Calculated properties

Task: estimate the DFT-LDA result for F substituting for O in Ba2ZrRuO6 [I4/mmm] (1 in 18) (remark: doubtful: it includes the strain energy of another functional's geometry).
Answer: substitution energy -0.62 eV

Task: estimate the r2SCAN+rVV10 result for substitutional copper on the iridium site in iridium boride IrB [No. 63] (substituted fraction x = 1/16).
Answer: substitution energy 2.49 eV

Task: estimate the MS0 result for substitutional tungsten on the zinc site in kesterite-type Cu2ZnGeS4 (substituted fraction x = 1/4) (remark: doubtful: it includes the strain energy of another functional's geometry).
Answer: substitution energy 3.61 eV

Task: estimate the DFT (PBEsol) result for substitutional zinc on the aluminum site in calcium aluminum silicide Ca3Al2Si2 [No. 12] (substituted fraction x = 1/10).
Answer: substitution energy -0.05 eV